Computed values

crystal  symmetry  case  method  result
NV⁻ in strained 3C-SiC (ε = (+1, +1, 0)%, [¹³C] = 2.4%, [²⁹Si] = 1.05%)  -  -  r2SCAN with broken-symmetry determinants  zero-spin state above the triplet 0.19 eV
Au1 Sb1 Y1  F$\bar{4}$3m, #216  -  r²SCAN  volume 26 Å³/atom
(11$\bar{2}$1) B2 La1 Rh3 surface  P6/mmm, #191  -  r²SCAN  surface energy 1.6 J/m2
Ba1 Pb1 Y1  I4/mmm, #139  -  PBE  volume 39 Å³/atom
H2 O6 P2 Th1  P$\bar{3}$m1, #164  -  r2SCAN+rVV10  volume 14 Å³/atom
Mg-ZIF (2-CN, 4-N, 5-N)  -  -  Ours   (PBE-D4)  density 0.763 g/cm³; largest sphere that fits 9.92 Å
Cd3 Cl16 Hg1 Li8  Pm, #6  -  r2SCAN+rVV10  density 3.38 g/cm³; cohesive energy 3.11 eV/atom
Cu2 Se3 Si1  Cc, #9  H$_\text{i}$ defect  r2SCAN+rVV10, against HSE06's band edges  defect's donor level, below the conduction-band bottom 1.05 eV; interstitial hydrogen's acceptor level above the valence-band top 0.39 eV; defect's deepest level, from the nearer band edge 0.39 eV
rhombohedral LiZnVO4  R3  gap: HSE06, wavelength: 589, thickness: 500  r2SCAN with independent particles and HSE06's gap, at long wavelengths  long-wave refractive index by independent particles 1.89; long-wave birefringence by independent particles 0.014
Si: the Si(001) surface with 2 N, 1 O and 1 H added, and 1 Si removed, structure a4f394  -  -  Ours   (PBEsol)  energy from the start -1.42 eV
Pr1 Rb1 S2  R$\bar{3}$m, #166  P$_\text{S}$ defect  r2SCAN+rVV10  defect's Huang-Rhys factor 20.0; room-temperature width of the emission band 0.39 eV
monoclinic scandium oxyfluoride  P2$_1$/c, #14  -  HSE06  computed band gap 6.4 eV